Simulation summary

Task: estimate the DFT-r2SCAN result for orthorhombic Mo1 N4 Sc2 (space group Pnma, #62).
Answer: ΔE_f -1.39 eV/atom

Q: What does DFT-r2SCAN give for tetragonal Co1 Cr1 Er1 Si2 (space group P4/nmm, #129)?
A: The ΔE_f is -0.66 eV/atom.

Q: What does r2SCAN+rVV10 give for monoclinic Hf1 In1 S5 Sb1 (space group P2_1/m, #11)?
A: The ΔE_f is -1.00 eV/atom.

Task: estimate the DFT-r2SCAN result for trigonal Ga2 Ir1 O6 (space group P312, #149).
Answer: ΔE_f -1.36 eV/atom